{"compound": "Sc0.7Ga0.3O1.5/InGaAs2 heterojunction", "method": "r²SCAN with hybrid band edges", "remark": "a learned potential made the glass; this method failed its lab check", "electron barrier [eV]": 2.447, "hole barrier [eV]": 2.742}
{"compound": "tetragonal CuAl2(110)/rhombohedral Ga2O3(0001)", "method": "r²SCAN+rVV10", "shortest distance across [Å]": 1.87, "interface dipole [eV]": 1.26}
{"compound": "largely disordered Hf3Cr on amorphous Al2O3 with 4.5 O/nm² between them", "method": "r²SCAN", "remark": "a learned potential made the glass", "work function of the parted electrode [eV]": 3.656}
{"compound": "P6/mmm YCu5(11-21) on P-6m2 MoP(10-11)", "method": "r²SCAN+rVV10", "work of separation [J/m²]": 3.48, "shortest distance across [Å]": 2.33, "contact potential [eV]": -0.40}
{"compound": "R3m GeTe(11-20) on F-43m BeSe(110)", "method": "r²SCAN+rVV10", "work of separation [J/m²]": 0.21, "shortest distance across [Å]": 3.52, "interface dipole [eV]": 0.03}
{"compound": "tetragonal Ba2SnO4(001)/hexagonal MoSe2(0001)", "method": "r²SCAN+rVV10", "work of separation [J/m²]": 0.42, "shortest distance across [Å]": 3.43, "interface dipole [eV]": -0.64}
{"compound": "Ga in place of Ge or Si at the interface of CoSi2(001) on Si0.5Ge0.5(001)", "system": "1.62×10¹⁴ per cm²", "method": "HSE", "remark": "another sort of site lies lower; an idealized interface; the same calculation in r2SCAN failed its lab check", "shift of the electron barrier (doped less clean) [eV]": 0.16}
{"compound": "γ′-Cu3Al(001) contact to trigonal SrZn2P2(10-11)", "method": "r²SCAN+rVV10 with HSE06 band edges", "remark": "this method failed a lab check: a barrier's change between two metals on one substrate", "electron barrier [eV]": 1.00, "hole barrier [eV]": 0.45}
{"compound": "I-42d CuInS2(110) on F-43m CuBr(110)", "method": "r²SCAN+rVV10 with dielectric-dependent hybrid r²SCAN band edges", "remark": "not checked against measurements", "valence offset (film less substrate) [eV]": 0.34, "conduction offset (film less substrate) [eV]": -1.18}
{"compound": "Sn(101)/single-layer MoSi2N4 contact", "method": "r²SCAN+rVV10", "unrelaxed work of separation [J/m²]": 0.294, "spacing [Å]": 3.424, "work function of the contact [eV]": 4.258, "change of vacuum level on adding the sheet [eV]": -0.316}
{"compound": "Pd(001)–Pt2Si(100) interface", "method": "r²SCAN+rVV10", "work of separation [J/m²]": 3.56, "work of adhesion (at most twice the metal's surface energy) [J/m²]": 3.56, "contact angle [degrees]": 46, "spacing [Å]": 1.92}
{"compound": "solid solution of hafnium in gold at a temperature of 850 K", "method": "r²SCAN", "free energy of segregation to grain boundaries [eV]": -0.206, "segregation energy at the deepest site [eV]": -0.239, "volume added per dissolved atom [Å³]": 2.738}
{"compound": "Fe(110)–WO3(−101) interface", "method": "r²SCAN+rVV10", "spacing [Å]": 1.34}
{"compound": "PtGe contact to ZnS(110)", "method": "r²SCAN with HSE06 band edges", "remark": "this method failed a lab check: a barrier's change between two contacts on one III–V crystal; this method failed a lab check: a barrier's change between two nitrides or other such compounds on Si or Ge", "electron barrier [eV]": 1.57, "hole barrier [eV]": 1.78}
{"compound": "InGaAs (In content 56.25%)/InAs (substrate: InP(001))", "method": "HSE06+SOC", "electron barrier from the first layer into the second [eV]": -0.148, "hole barrier from the first layer into the second [eV]": -0.134, "calculated first layer's gap [eV]": 0.601, "calculated second layer's gap [eV]": 0.319}
{"compound": "Pm-3m ScPt(111) on R-3m Pt3Te4(0001)", "method": "r²SCAN+rVV10", "work of separation [J/m²]": 1.63, "shortest distance across [Å]": 2.74, "contact potential [eV]": -2.00}
{"compound": "film of Sc3Ir on HfO2", "method": "r²SCAN", "remark": "a learned potential made the glass; this method failed a lab check: effective work function on HfO₂", "effective work function [eV]": 3.383}
{"compound": "hexagonal Cr2AlC(0001)/orthorhombic LiB3O5(100)", "method": "r²SCAN+rVV10", "remark": "this method failed a lab check: work of separation", "work of separation [J/m²]": 1.33}
{"compound": "KNbO3/Sr0.5Pb0.5TiO3 (substrate: KTaO3(001))", "method": "a dielectric-dependent hybrid+SOC", "remark": "this method failed a lab check: barrier for electrons", "electron barrier from the first layer into the second [eV]": 0.585}
{"compound": "Mo(110)–YAlO3(100) interface", "method": "r²SCAN+rVV10", "spacing [Å]": 1.86}
{"compound": "tetragonal CuGaTe2(110)/cubic InAs(110)", "method": "r²SCAN+rVV10", "remark": "this method missed its lab check", "conduction offset (film less substrate) [eV]": 1.09}
{"compound": "film of Tl on Al2O3", "method": "r²SCAN", "remark": "a learned potential made the glass", "work function of the parted electrode [eV]": 3.441, "unrelaxed work of separation [J/m²]": 0.296}
{"compound": "orthorhombic Sb2Se3(100)/monoclinic As2Te3(001)", "method": "r²SCAN+rVV10 with HSE06 band edges", "valence offset (film less substrate) [eV]": -0.72, "conduction offset (film less substrate) [eV]": -0.04}
{"compound": "amorphous SiO2/largely crystalline HfO2 with an oxide layer of 50% Ga and 50% Sc", "method": "r²SCAN with HSE06's opening", "remark": "a learned potential made the glass", "calculated slab gap [eV]": 5.093}